Simulation summary

[PBEsol] half-Heusler PbPtHf: frequency of the lowest Γ-point optical mode (negative values denote imaginary frequencies) = 131.0 cm⁻¹
[PBEsol] hexagonal NiCsBr3 in P63/mmc, No. 194, neutral Br-site vacancy (V_Br), supercell size: 30 atoms: total spin magnetic moment of the cell = 11 μ_B, maximum atom-resolved spin moment = 1.368 μ_B
[PET-OMat-S (machine-learned potential)] Sr2NiH5 in I4mm, neutral H vacancy (site 2 of 2), 32-atom cell, from the pure elements: E_form = 0.43 eV
[r2SCAN] monoclinic Sn2CdPbTe4(010) in C2/m, No. 12, film 11.1 angstroms in thickness: ionization potential = 4.49 eV
[LDA] monoclinic Sn3Al2Zn3N8 in Pm, No. 6: density of states N(E) averaged over approximately EF ± 0.4 eV = 0.112 states/eV per atom
[HSE06] rhombohedral ZnNi2RhSc4 in R-3m, No. 166, Zn-site Ga (Ga_Zn), 1 out of 4: density of states N(E) averaged over approximately EF ± 0.4 eV = 0.466 states/eV per atom
[optB88-vdW] monoclinic AlIn5AsSb5 in Cm, No. 8, neutral Sb-site vacancy (V_Sb) (site 3 of 5), 36-atom supercell, referenced to the pure elements (remark: doubtful: it includes the strain energy of another functional's geometry): E_form = 2.26 eV
[r2SCAN] hexagonal Au3Pt in P-6m2, No. 187, Pt-site Pd (Pd_Pt), 1 out of 9: unit-cell edge length a = 2.837 angstrom, c = 9.716 angstrom, mean distance between the dopant and its 12 nearest neighbours = 2.862 angstrom, relative change in mean atomic volume = -0.022 %
[PET-OMat-S (machine-learned potential)] B11 AuTi(100) in P4/nmm, No. 129, film 6.6 angstroms in thickness: surface formation energy = 1.72 J/m2
[HSEsol] tetragonal Ta2Ti in I4/mmm, No. 139, Ta-site Sn (Sn_Ta), 1 out of 18: density of states N(E) averaged over approximately EF ± 0.4 eV = 1.101 states/eV per atom
[BEEF-vdW] monoclinic Ir10Ta3Hf3 in P2/m, No. 10: density of states N(E) averaged over approximately EF ± 0.4 eV = 0.504 states/eV per atom
[HSE06] tetragonal NiRu4Y5(110) in P4/mmm, No. 123, film 9.5 angstroms in thickness (remark: doubtful): density of states N(E) averaged over approximately EF ± 0.2 eV = 0.618 states/eV per atom